First-principles data

formula & case & theory & remark & reactive adsorption energy from the gas (negative if exothermic) [eV] \\
\hline
SiHCl3 on clean Mo(110) & coverage 0.89 per nm², reacted: split into SiH (on Mo) and 3 × Cl (on Mo), 3 Si-Cl bonds opened & vdW-DF2 & the same calculation in r2SCAN+rVV10 missed its lab check; other products may be lower & -4.05 \\
pyridine adsorbed on Si(100)-(2×1), with one F on each dimer atom & coverage 0.85 per nm², reacted: its N on 1 Si, 1 of its C on 1 Si, inserted into a surface bond, and in the surface 1 Si-Si bond opened & ωB97M-V//r2SCAN+rVV10 & not checked against measurements; other products may be lower & -0.78 \\
ZnEt2 adsorbed on Ru(0001), with a quarter layer of O in hcp hollows (2×2) & coverage 0.57 per nm², reacted: split into ZnC2H5 (on Ru) and C2H5 (on Ru), 1 Zn-C bond opened & rev-vdW-DF2 & not checked against measurements; other products may be lower & -1.85 \\
HCl adsorbed on the clean β-Si3N4(0001) surface & coverage 0.67 per nm², reacted: split into Cl (on Si) and H (on N), 1 Cl-H bond opened & RPBE-D3//r2SCAN+rVV10 & not checked against measurements; the surface is metastable, as it has a lower form; other products may be lower & -3.26 \\
HCl adsorbed on the amorphous Al2O3 surface carrying 7.2 OH per square nanometre & coverage 0.90 per nm², reacted: split into Cl (on Al) and H (on O), 1 Cl-H bond opened & HSE06-D3//r2SCAN+rVV10 & not checked against measurements; one small patch, and a learned potential made the glass; the surface is metastable, as it has a lower form; other products may be lower & -1.42 \\
HF adsorption on clean P6_3mc ZnO(10-10) & coverage 0.75 per nm², reacted: split into F (on Zn) and H (on O), 1 F-H bond opened & HSE06-D3//r2SCAN+rVV10 & not checked against measurements & -1.42 \\
H2S adsorbed on hydroxylated monoclinic ZrO2(-111), with 4.5 bridging OH per nm² & coverage 0.75 per nm², reacted: split into SH (on Zr) and H (on O), 1 S-H bond opened & rev-vdW-DF2//r2SCAN+rVV10 & not checked against measurements; other products may be lower & -1.04 \\
CF2 on a Ge(100)-(2×1) slab whose dimers each hold one OH and one H, with all OH on the same side of the row & coverage 0.78 per nm², reacted: CHOF2 (with OH from the surface, on Ge) & ωB97M-V//r2SCAN+rVV10 & not checked against measurements; other products may be lower & -2.44 \\